Computed values

PBE predicts that MnFeNi2 (110) [P4/mmm] (film thickness 5.6 Å) has an average nearest-neighbor distance ⟨d_NN⟩ of 2.470 Å, a slab thickness d between the centres of the outermost atoms of 4.141 Å and a minimum interatomic distance of 2.428 Å.
PBE gives Li2GeWO6 (11-20) [R-3] (film thickness 10.1 Å) an average nearest-neighbor distance ⟨d_NN⟩ of 1.846 Å, a slab thickness d between the centres of the outermost atoms of 10.00 Å and a minimum interatomic distance of 1.739 Å.
PBE+D3(BJ) gives a sheet of W2SSe3 [P2/m] (2 layers) an average nearest-neighbor distance ⟨d_NN⟩ of 2.472 Å, a separation of the outermost nuclei along the surface normal of 9.861 Å and a mean interlayer spacing ⟨d⟩ of 6.396 Å.
PBEsol predicts that CsSbO2 (001) [C2/c] (film thickness 4.7 Å) has an average nearest-neighbor distance ⟨d_NN⟩ of 2.167 Å, a slab thickness d between the centres of the outermost atoms of 2.967 Å and a minimum interatomic distance of 1.891 Å.